First-principles data

CuO₂Sn, atomically thin sheet, uniaxial ΔL/L0 = +1.2% along the in-plane direction orthogonal to a shortest lattice vector
functional: PBE
mean distance to the nearest neighbour: 2.030 Å
height between the outermost atoms: 1.530 Å
shortest distance from O to its first shell of neighbours: 1.947 Å
longest distance from O to its first shell of neighbours: 1.975 Å
transverse strain in the plane: -0.575 %

Pd5CdAs (P4/mmm), -2.25% uniaxial strain along [001], other dimensions held
functional: PBE
mean distance to the nearest neighbour: 2.597 Å
shortest distance from Pd to its first shell of neighbours: 2.495 Å
longest distance from Pd to its first shell of neighbours: 2.864 Å

Al₂CuPt (P2/m), ε_biax = +3% in the (001) plane, all other strains zero
functional: PBEsol
mean distance to the nearest neighbour: 2.625 Å
shortest distance from Pt to its first shell of neighbours: 2.625 Å
longest distance from Pt to its first shell of neighbours: 2.916 Å

RuCo2TiSi8 (P4/mmm), on the lattice of RuCo2NiSi8
functional: PBEsol
mean distance to the nearest neighbour: 2.285 Å
mean distance from the Ti site to its 8 nearest neighbours: 2.448 Å

HgMg₂S₂Se (Cm), in the Cd₂HgS₂Se lattice
functional: LDA
mean distance to the nearest neighbour: 2.500 Å
mean distance from the Mg site to its 4 nearest neighbours: 2.512 Å

ordered Mo₀.₂₅W₀.₇₅ (Fm3̄m), in the TaW₃ lattice
functional: PBEsol
mean distance to the nearest neighbour: 2.752 Å
mean distance from the Mo site to its 8 nearest neighbours: 2.752 Å

WMoSe4, sheet, on the lattice of WMoS4
functional: PBEsol
mean distance to the nearest neighbour: 2.499 Å
height between the outermost atoms: 3.440 Å
mean distance from the Se site to its 3 nearest neighbours: 2.501 Å

GeSe, atomically thin sheet, under an in-plane biaxial strain of +0.8%
functional: PBEsol
mean distance to the nearest neighbour: 2.501 Å
height between the outermost atoms: 2.626 Å
shortest distance from Se to its first shell of neighbours: 2.501 Å
longest distance from Se to its first shell of neighbours: 2.672 Å

InGa3Te4 (P3m1), +1.6% biaxial strain in the (0001) plane, other dimensions held
functional: PBE+D3(BJ)
mean distance to the nearest neighbour: 2.642 Å
shortest distance from In to its first shell of neighbours: 2.618 Å
longest distance from In to its first shell of neighbours: 2.827 Å

alpha-O₃W (P4/nmm)
functional: PBEsol
remark: doubtful
mean distance to the nearest neighbour: 1.837 Å

AlGaIn₂P₄ (P4̄m2), in the In₂GaAlAs₄ lattice
functional: PBE
mean distance to the nearest neighbour: 2.547 Å
mean distance from the P site to its 4 nearest neighbours: 2.583 Å

HoSb (Fm-3m), on the lattice of HoBi
functional: PBEsol
mean distance to the nearest neighbour: 3.132 Å
mean distance from the Sb site to its 6 nearest neighbours: 3.132 Å

O₆SeW (P2₁), in the WMoO₆ lattice
functional: PBEsol
mean distance to the nearest neighbour: 1.728 Å
mean distance from the Se site to its 6 nearest neighbours: 1.996 Å

O₅Ta₂ (Pmm2), ε_biax = +3.6% in the (001) plane, all other strains zero
functional: PBEsol
mean distance to the nearest neighbour: 1.971 Å
shortest distance from O to its first shell of neighbours: 1.928 Å
longest distance from O to its first shell of neighbours: 2.137 Å

Zn2SnSiO6 (R3), +3.38% shear strain between [0001] and [1-100]
functional: PBE
mean distance to the nearest neighbour: 1.881 Å
shortest distance from Zn to its first shell of neighbours: 1.986 Å
longest distance from Zn to its first shell of neighbours: 2.022 Å

Ni₃PtSi₄ (Pm), in the PtNi₃Ge₄ lattice
functional: PBEsol
mean distance to the nearest neighbour: 2.357 Å
mean distance from the Si site to its first shell of neighbours: 2.500 Å